| Crystal | Space group | Theory | Valence-band spin splitting Δ<sub>v</sub> [meV] | α (VB spin splitting) [eV Å] | Conduction-band spin splitting [meV] | Linear spin-splitting coefficient of the conduction band [eV Å] |
|---|---|---|---|---|---|---|
| C<sub>9</sub>H<sub>14</sub>N<sub>2</sub>O<sub>2</sub>S<sub>2</sub> | P-1 | r²SCAN + spin-orbit coupling | 0.00 | 0.00 | 0.00 | 0.00 |
| NaSn(HPO<sub>4</sub>)F | Pnma | r²SCAN + spin-orbit coupling | 0.00 | 0.00 | 0.00 | 0.00 |
| C<sub>11</sub>H<sub>10</sub>CdN<sub>2</sub>O<sub>5</sub> | P-1 | r²SCAN + spin-orbit coupling | 0.00 | 0.00 | 0.00 | 0.00 |
| BaCu<sub>2</sub>Sb<sub>2</sub>Se<sub>6</sub> | P-1 | r²SCAN + spin-orbit coupling | 0.00 | 0.00 | 0.00 | 0.00 |